one V atom on suspended single-layer 1H-WSe2 with two adjacent Se2 double vacancies, each an empty column by RPBE on r2SCAN+rVV10 geometries (remark: the same calculation in r2SCAN+rVV10 missed its lab check) → binding strength at the deepest site, measured from the isolated atom (positive if bound) 3.86 eV, transition-state energy relative to the isolated atom, for passage through the sheet -2.72 eV, relative energy of the deepest site (zero: adatom on pristine sheet) -2.70 eV, transition-state energy of through-layer migration, adatom on the pristine layer as reference -1.57 eV